MgCu3O4 in Amm2 / PBEsol / density: 4.882 g/cc / mean nearest-neighbour distance: 1.916 Å / unit cell dimension a: 3.192 Å / b: 7.571 Å / lattice constant c: 7.851 Å / mean Cu-site bond distance (CN = 4): 1.942 Å
HfTiCN in R3m / PBEsol / density: 9.757 g/cc / mean nearest-neighbour distance: 2.186 Å / unit cell dimension a: 3.125 Å / lattice constant c: 15.24 Å / mean Hf-site bond distance (CN = 6): 2.239 Å